transition-state theory on rev-vdW-DF2//r2SCAN+rVV10 run on bare Cu(111), (1-ethyl-1,4-cyclohexadiene)(ethylbenzene)ruthenium adsorbed on a full inhibitor layer of acetylacetone (enol) (bound by Hacac → C5H7O2* + ½ H2; 2.7 per nm²), 1.48 nm² cell, gas at 10 Pa (remark: not checked against measurements; with estimated vibrations) finished: log₁₀ of the equilibrium fractional surface coverage of the undissociated molecule at 250 °C, reactions excluded = -9.8
transition-state theory on optB88-vdW//r2SCAN+rVV10 run on bare TiN(100) slab, reaction Mn(EtCp)2 → C14H17Mn* + H* (by C-H scission, on the surface's metal atoms; Mn(EtCp)2 = bis(ethylcyclopentadienyl)manganese), 1.16 nm² slab cell, gas phase at 10 Pa (remark: r2SCAN+rVV10 missed its lab check on sticking probabilities; assumes that the H is carried off; crowded by its periodic images; the adsorbed molecule has a nearly broken bond; the gas's spin state is unsure; the product is barely a minimum; with estimated vibrations) finished: base-10 logarithm of the per-site net rate in s⁻¹ at 150 °C, assuming no competing reactions = 4.2, base-10 logarithm of the per-site net rate in s⁻¹ at 250 °C, assuming no competing reactions = 4.2, base-10 logarithm of the per-site net rate in s⁻¹ at 350 °C, assuming no competing reactions = 4.1, base-10 logarithm of the per-site net rate in s⁻¹ at 450 °C, assuming no competing reactions = 4.1
r2SCAN+rVV10 run on clean (0001) surface of ruthenium, reaction Ru(EtCp)2 → C14H17Ru* + H* (by C-H scission; Ru(EtCp)2 = bis(ethylcyclopentadienyl)ruthenium) at a full inhibitor layer of phenol (bound by phenol → C6H5O* + ½ H2; 2.5 per nm²), less one molecule per cell,, cell footprint 1.57 nm² (remark: an unconfirmed saddle) finished: C–H distance between the reacting atoms in the transition state = 1.42 Å, H–Ru distance between the reacting atoms in the transition state = 1.70 Å, C–Ru distance between the reacting atoms in the transition state = 2.20 Å
transition-state theory on r2SCAN+rVV10 run on clean (110) surface of tungsten, reaction [C4H9S]* + AlMe2(OiPr) → Me* + [C4H9S]AlMe(OiPr) (AlMe2(OiPr) = isopropoxodimethylaluminium) at a full inhibitor layer of butanethiol (bound by BuSH → C4H9S* + ½ H2; 6.1 per nm²), less one molecule per cell,, 1.48 nm² slab cell, gas phase at 10 Pa (remark: not checked against measurements; from a constrained structure, not a true saddle; the reference layer relaxed to a lower form; with estimated vibrations) finished: base-10 logarithm of the per-site net rate in s⁻¹ at 150 °C, assuming no competing reactions = -15.1, base-10 logarithm of the per-site net rate in s⁻¹ at 250 °C, assuming no competing reactions = -11.3, base-10 logarithm of the per-site net rate in s⁻¹ at 350 °C, assuming no competing reactions = -8.7
transition-state theory on rev-vdW-DF2//r2SCAN+rVV10 run on aminated monoclinic HfO2(001), with 3.8 bridging NH2 and 3.8 bridging OH per nm², reaction MoO2Cl2 → MoO2Cl* + Cl*, 1.06 nm² cell, gas at 10 Pa (remark: this method missed its lab check on sticking probabilities; a lower path may exist; the product can fall back, so it assumes a further step that takes 1 s; the slab has a lower form) finished: base-10 logarithm of the per-site net rate in s⁻¹ at 150 °C, assuming no competing reactions = -6.1, base-10 logarithm of the per-site net rate in s⁻¹ at 250 °C, assuming no competing reactions = -5.4, base-10 logarithm of the per-site net rate in s⁻¹ at 350 °C, assuming no competing reactions = -6.6, base-10 logarithm of the per-site net rate in s⁻¹ at 450 °C, assuming no competing reactions = -7.6
transition-state theory on rev-vdW-DF2//r2SCAN+rVV10 run on a-SiO2 with an OH site density of 4.1 sites/nm², reaction O-H* + Cu(dmap)2 → O-Cu(dmap)* + Hdmap (Cu(dmap)2 = bis(1-dimethylamino-2-propoxo)copper) at a full inhibitor layer of (dimethylamino)trimethylsilane (bound by SiMe3(NMe2) + H* → SiC3H9* + C2H7N; 2.8 per nm²), 1.45 nm² slab cell, gas phase at 10 Pa (remark: not checked against measurements; one patch of a glass that a learned potential made; the slab has a lower form; with estimated vibrations) finished: log10 of the backward rate constant (s⁻¹) at 250 °C = 8.9, log10 of the reactive sticking probability at 250 °C = -23.7